Calculated properties

Cu4Zn2SiGeSe6Te2 in Pm, +5.4% shear strain between [010] and [100]; DFT (PBEsol); strain-induced change in total energy: 6.447 meV per atom; shearing stress: 1.716 GPa
rhombohedral Na2SrBe2F8 in No. 166, +2.4% shear strain between [11-20] and [1-100]; PET-MAD-S 1.6 (machine-learned potential); strain-induced change in total energy: -4.846 meV per atom; shearing stress: 0.434 GPa
cyclohexasulfur (sulfur), -0.75% biaxial strain in the (11-20) plane; PET-MAD-S 1.6+D3(BJ) (machine-learned potential); strain-induced change in total energy: 0.114 meV per atom; average in-plane stress (tensile positive): -0.150 GPa
orthorhombic strontium stannate (SrSnO3) in No. 74, +2.4% uniaxial strain along [010]; DFT (r2SCAN); strain-induced change in total energy: 5.052 meV per atom; uniaxial stress (tension positive): 5.160 GPa
Co2Ga2Ge in P-3m1, +2% biaxial strain in the (0001) plane; PET-OMat-S (machine-learned potential); strain-induced change in total energy: 9.683 meV per atom; average in-plane stress (tensile positive): 5.387 GPa
rock-salt zinc oxide, +1.5% uniaxial strain along [001], other dimensions held; DFT (PBEsol); strain-induced change in total energy: 0.938 meV per atom; uniaxial stress (tension positive): 3.540 GPa
monoclinic ordered FeTe0.5Se0.5S in No. 6, +2% biaxial strain in the (100) plane; DFT (r2SCAN); strain-induced change in total energy: 10.21 meV per atom; average in-plane stress (tensile positive): 5.020 GPa
rock-salt yttrium nitride, +2.25% shear strain between [001] and [110]; DFT (PBEsol); strain-induced change in total energy: 2.864 meV per atom; shearing stress: 2.839 GPa
ilmenite-type ZnGeO3 in R-3, -1.5% biaxial strain in the (11-20) plane; PET-MAD-S 1.6 (machine-learned potential); strain-induced change in total energy: 4.873 meV per atom; average in-plane stress (tensile positive): -5.398 GPa
cubic AuRh7 in No. 225, +2.4% uniaxial strain along [110]; SevenNet-0 (machine-learned potential); strain-induced change in total energy: 3.917 meV per atom; uniaxial stress (tension positive): 3.314 GPa
monoclinic IrNiCu3Al5 in No. 8, +4.5% shear strain between [100] and [010]; PET-OMat-S (machine-learned potential); strain-induced change in total energy: 6.440 meV per atom; shearing stress: 3.238 GPa
cubic tungsten (W) in No. 223, -1.5% uniaxial strain along [110]; DFT (r2SCAN); strain-induced change in total energy: 3.941 meV per atom; uniaxial stress (tension positive): -5.133 GPa
BaCd2P2 in P-3m1, -3% biaxial strain in the (11-20) plane; DFT (r2SCAN); strain-induced change in total energy: 18.29 meV per atom; average in-plane stress (tensile positive): -3.876 GPa
zinc-blende ZnSe, +3.6% shear strain between [110] and [001]; DFT (PBEsol); strain-induced change in total energy: 3.588 meV per atom; shearing stress: 1.430 GPa
trigonal ordered In0.875Ga0.125Te0.375Se0.625 in No. 156, +3% biaxial strain in the (0001) plane, other dimensions held; MACE-MPA-0+D3(BJ) (machine-learned potential); strain-induced change in total energy: 12.21 meV per atom; average in-plane stress (tensile positive): 1.944 GPa
Hg2Cd3Te5 in R3m, +2% biaxial strain in the (11-20) plane; DFT (r2SCAN); strain-induced change in total energy: 5.439 meV per atom; average in-plane stress (tensile positive): 1.295 GPa
Cr2S3Se in P3m1, +1% biaxial strain in the (0001) plane; PET-OMat-S+D3(BJ) (machine-learned potential); strain-induced change in total energy: 2.376 meV per atom; average in-plane stress (tensile positive): 2.361 GPa
cubic ZrRuCo4 in No. 216, +2% biaxial strain in the (001) plane; SevenNet-0 (machine-learned potential); strain-induced change in total energy: 6.208 meV per atom; average in-plane stress (tensile positive): 3.796 GPa
orthorhombic SrPb4Se4S in No. 71, -3% biaxial strain in the (100) plane, other dimensions held; DFT (PBEsol); strain-induced change in total energy: 22.02 meV per atom; average in-plane stress (tensile positive): -4.414 GPa
β-cesium lead bromide, -3% uniaxial strain along [100], other dimensions held; PET-MAD-S 1.6 (machine-learned potential); strain-induced change in total energy: 3.519 meV per atom; uniaxial stress (tension positive): -0.912 GPa
trigonal NiRuF6 in No. 149, -3% uniaxial strain along [1-100]; DFT (r2SCAN) (remark: doubtful); strain-induced change in total energy: 3.146 meV per atom
orthorhombic potassium aluminate, -0.8% biaxial strain in the (001) plane; DFT (PBEsol); strain-induced change in total energy: 0.558 meV per atom; average in-plane stress (tensile positive): -0.791 GPa
Cd3In2Al in Cmmm, -2.4% biaxial strain in the (001) plane; PET-MAD-S 1.6 (machine-learned potential); strain-induced change in total energy: 3.479 meV per atom; average in-plane stress (tensile positive): -1.009 GPa
27H-silicon carbide in No. 156, +1% uniaxial strain along [11-20], other dimensions held; DFT (PBEsol); strain-induced change in total energy: 1.567 meV per atom; uniaxial stress (tension positive): 4.816 GPa
zircon-type ytterbium arsenate, +3% uniaxial strain along [001]; MACE-MPA-0 (machine-learned potential); strain-induced change in total energy: 5.545 meV per atom; uniaxial stress (tension positive): 3.995 GPa
tetragonal TiPt8 in No. 139, -1% uniaxial strain along [110]; PET-MAD-S 1.6 (machine-learned potential); strain-induced change in total energy: 0.967 meV per atom; uniaxial stress (tension positive): -2.026 GPa
rhombohedral Sc4PdCu2Ga in No. 166, +1% biaxial strain in the (11-20) plane, other dimensions held; PET-OMAD-S (machine-learned potential); strain-induced change in total energy: 2.277 meV per atom; average in-plane stress (tensile positive): 2.079 GPa
rhombohedral Ga2Al2BAs5 in No. 160, -3.6% uniaxial strain along [0001]; DFT (r2SCAN); strain-induced change in total energy: 14.28 meV per atom; uniaxial stress (tension positive): -6.005 GPa
CH7N7O4 in Pc, -3% biaxial strain in the (001) plane, other dimensions held; rVV10; strain-induced change in total energy: 2.485 meV per atom; average in-plane stress (tensile positive): -1.612 GPa
double perovskite LiLa2NbO6, -0.5% uniaxial strain along [001]; PET-MAD-S 1.6+D3(BJ) (machine-learned potential); strain-induced change in total energy: 0.155 meV per atom; uniaxial stress (tension positive): -0.781 GPa
monoclinic CoCu6Al7 in No. 10, -1.5% biaxial strain in the (001) plane; DFT (r2SCAN); strain-induced change in total energy: 3.337 meV per atom; average in-plane stress (tensile positive): -3.038 GPa
Ag4Ge2S4TeSe in Cm, +1% biaxial strain in the (001) plane; PET-MAD-S 1.6 (machine-learned potential); strain-induced change in total energy: 1.059 meV per atom; average in-plane stress (tensile positive): 0.726 GPa